According to PBEsol+DMFT, TiTa2W3 in P4/mmm has a largest screened d-shell local moment in the paramagnetic phase of 0.136 μB, a maximum short-time (τ = 0) d-shell moment of 1.592 μB and a quasiparticle mass enhancement of 1.030.

According to PBEsol+DMFT, ZnCoP2O7 in P1, no. 1 has a largest screened d-shell local moment in the paramagnetic phase of 2.894 μB and a maximum short-time (τ = 0) d-shell moment of 2.913 μB.

At the PBEsol+DMFT level, BaRh3B2 in P6/mmm, no. 191 (-1% isotropic strain within the (0001) plane) shows a largest screened d-shell local moment in the paramagnetic phase of 0.035 μB, a maximum short-time (τ = 0) d-shell moment of 1.184 μB and a quasiparticle mass enhancement of 1.069.

At the PBEsol+DMFT level, Nb2Te in P4/nmm, no. 129 shows a largest screened d-shell local moment in the paramagnetic phase of 0.117 μB, a maximum short-time (τ = 0) d-shell moment of 1.755 μB and a quasiparticle mass enhancement of 1.108.

According to PBEsol+DMFT, WMoN in P2/m, no. 10 has a largest screened d-shell local moment in the paramagnetic phase of 0.093 μB, a maximum short-time (τ = 0) d-shell moment of 1.725 μB and a quasiparticle mass enhancement of 1.072.

At the PBEsol+DMFT level, YFeSi2 in C2/m, no. 12 shows a largest screened d-shell local moment in the paramagnetic phase of 0.338 μB, a maximum short-time (τ = 0) d-shell moment of 1.693 μB and a quasiparticle mass enhancement of 1.309.

According to PBEsol+DMFT, LaTiO in P4/nmm, no. 129 has a largest screened d-shell local moment in the paramagnetic phase of 0.441 μB, a maximum short-time (τ = 0) d-shell moment of 1.608 μB and a quasiparticle mass enhancement of 1.402.

At the PBEsol+DMFT level, VSn in P6/mmm, no. 191 shows a largest screened d-shell local moment in the paramagnetic phase of 0.481 μB, a maximum short-time (τ = 0) d-shell moment of 1.982 μB and a quasiparticle mass enhancement of 1.561.